DFT results

Q: What does r2SCAN with a full core hole give for an O atom (neighbours Zn at 1.92 Å (which has 4 O), Zn at 2.03 Å (4 O), In at 2.09 Å (6 O), In at 2.28 Å (6 O); 1.77 Å from the defect) at an O vacancy (charge +2; the missing O was bonded to 1 In, 1 Ga and 2 Zn; nearest metals Zn at 1.6 Å, In at 2.3 Å, Zn at 2.3 Å, Ga at 2.7 Å and In at 3.4 Å) in amorphous InGaZnO4 (cooled at 270 K/ps) (remark: such values missed their lab check; a learned potential made the glass)?
A: The shift of the onset of the O K-edge absorption (relative to the same atom without the defect) is 0.54 eV and the shift of the centroid of the O K-edge absorption (relative to the same atom without the defect) is 0.03 eV.